Calculated properties

formula & symmetry & case & theory & remark & result \\
\hline
VAgZn2 & P4/mmm, tetragonal & - & GGA-PBEsol & - & resistivity at 300 K 19 μΩ cm \\
chalcopyrite beryllium silicon nitride & - & +2% biaxial strain in (110), no Poisson relaxation & mBEEF & - & energy relative to the unstrained cell 11.73 meV/atom; mean in-plane stress, positive in tension 11.68 GPa \\
In2MnCdF6 & Fm-3m, cubic & - & GGA-PBEsol & not the ground state; doubtful & hole mass (harmonic mean over directions) 1.826 m_e \\
SiGeO4 & P1, triclinic & - & GGA-PBEsol & - & highest zone-centre vibration of the computed cell 1093 cm⁻¹; energy of mixing from GeO2 and SiO2 in the C2 structure 12.53 meV/atom \\